Simulation summary

1. As4MoV(010) surface (Cm), d_slab = 8.2 Å: HSE calculated electronic band gap 0.0 eV
2. AuCuGe2Sr(100) surface (I-4m2), d_slab = 6.5 Å: HSE calculated electronic band gap 0.0 eV
3. Ba2MgSr6 (Immm): OFR2 calculated electronic band gap 0.0 eV
4. Co4FeIr(110) surface (Pmmm), d_slab = 6.2 Å: HSEsol (remark: not the ground state) calculated electronic band gap 0.0 eV
5. Al2AsGaIn2P4 (Imm2): DD-RSH-CAM calculated electronic band gap 2.0 eV
6. LaIr2In2 (I4/mmm): vdW-DF-cx calculated electronic band gap 0.0 eV
7. Cr8Ni (C2/m): r²SCAN calculated electronic band gap 0.0 eV
8. titanium(II) chloride (Cm): HSE06+D3 calculated electronic band gap 1.3 eV